Simulation summary

With r2SCAN+rVV10 with HSE06 band edges, we obtain for I41/a NbO2(100) on I4/mmm Ba2ZrO4(110) a valence band step from Ba₂ZrO₄ to NbO₂ of 2.00 eV and a conduction band step from Ba₂ZrO₄ to NbO₂ of -1.10 eV.
Calculations on Ag(111) covered by YOF(011̄2) with r2SCAN+rVV10 (remark: this method missed its lab check) yield a film material's bulk static relative permittivity normal to the interface of 12.1 and a bulk electronic dielectric constant of the film material normal to the interface of 3.31.
With r2SCAN+rVV10, we obtain for Ta₂C(011̄1) covered by PtCoO₂(011̄2) a W_sep of 3.19 J/m^2, a minimum distance across the interface d_min of 2.00 Å and a contact potential difference of 0.42 eV.
Calculations on Ga₂AsP(100) [zincblende (110)] grown on CuAlSe₂(110) with r2SCAN+rVV10 with HSE06 band edges (remark: not checked against measurements) yield a valence band step from CuAlSe₂ to Ga₂AsP of 0.50 eV and a conduction band step from CuAlSe₂ to Ga₂AsP of -0.05 eV.
With r2SCAN+rVV10 with HSE06 band edges, we obtain for a TiAl(101) coating on LaOBr(001) (matlockite structure) an electron barrier height of 1.26 eV.
With r2SCAN+rVV10, we obtain for a K(110) coating on ZrO₂(001) (baddeleyite structure) an interfacial separation of 2.02 Å.
Calculations on the a-La₀.₇Y₀.₃O₁.₂₉N₀.₁₄/SiGe₃ interface with dielectric-dependent PBE0 (remark: a learned potential made the glass; this method failed its lab check) yield a calculated E_g (insulator) of 3.644 eV.
Calculations on YCrO₃(100) contacted by Nb₃Pt(110) with r2SCAN+rVV10 with HSE06 band edges (remark: this method failed a lab check: a barrier's change between two metals on one substrate) yield an electron barrier height of 2.26 eV and a hole barrier height of 2.18 eV.
Calculations on Mn₂Au(001) covered by NbIr₃(100) with r2SCAN+rVV10 yield a W_sep of 3.96 J/m^2, a minimum distance across the interface d_min of 2.38 Å and a contact potential difference of 0.92 eV.
Calculations on Bi₂S₃(100) contacted by Pd(110) with r2SCAN+rVV10 with HSE06 band edges (remark: this method failed a lab check: a barrier's change between two metals on one substrate) yield a hole barrier height of 1.42 eV.
With r2SCAN with hybrid band edges, we obtain for the a-Ta₀.₆Y₀.₄O₂.₁/4H-SiC interface (remark: a learned potential made the glass; this method failed a lab check: barrier for electrons) a conduction-edge offset (barrier for electrons) of 0.068 eV.
Calculations on SiC(110) (F4̄3m) covered by PdCoO₂(011̄2) with r2SCAN+rVV10 yield a minimum distance across the interface d_min of 1.70 Å and an interfacial dipole shift of -0.13 eV.